First-principles data

Calculations on Ru2HfAl (Fm-3m) with r²SCAN yield a √⟨v_F²⟩ of 3.87 10⁵ m/s, an unscreened plasma frequency along a of 4.77 eV, a plasma frequency along the b axis of 4.77 eV and a c-axis plasma frequency of 4.77 eV. With r²SCAN, we obtain for Ti3TaNi12 (Im-3m) a √⟨v_F²⟩ of 2.40 10⁵ m/s, an unscreened plasma frequency along a of 3.00 eV, a plasma frequency along the b axis of 3.00 eV and a c-axis plasma frequency of 3.00 eV. With r²SCAN, we obtain for cubic Ni2Ta3Si (No. 227) a √⟨v_F²⟩ of 1.42 10⁵ m/s, an unscreened plasma frequency along a of 1.55 eV, a plasma frequency along the b axis of 1.55 eV and a c-axis plasma frequency of 1.55 eV. With r²SCAN, we obtain for cubic SnZrNi2 (No. 225) a √⟨v_F²⟩ of 4.38 10⁵ m/s, an unscreened plasma frequency along a of 4.00 eV, a plasma frequency along the b axis of 4.00 eV and a c-axis plasma frequency of 4.00 eV.